Simulation summary

compound; system; method; zero-point energy correction to the barrier relative to the adsorbed reactant [eV]; transition-state ZPVE relative to that of the separated reactants [eV]; zero-point energy correction to the co-adsorption energy of the two reactant molecules [eV]; change in zero-point energy from isolated reactants to isolated products [eV]
Ge(111), with one H on each top Ge atom; etch step (*Ge)SiH(OH)2 + HF(g) + H2O(g) → *GeH + H2O(g) + SiHF(OH)2(g) (HF breaking the last Si-Ge back bond, with H2O as the proton's relay), 1.25 nm² cell; r²SCAN+rVV10; 0.00; 0.21; 0.21; 0.01